Calculated properties

| formula | system | theory | remark | log10 of the defect's own diffusion coefficient in cm²/s at 300 °C (across [11-1]) |
|---|---|---|---|---|
| Si vacancy in the terminating Si layer of C11b WSi2(112) | top atoms shifted to the lowest form found in the cut's own cell | RPBE + transition-state theory with r2SCAN vibrations | the same calculation in r2SCAN missed its lab check on pure metals' adatoms; may depend on the cell's size; this form of the face wouldn't be stable in equilibrium | -4.5 |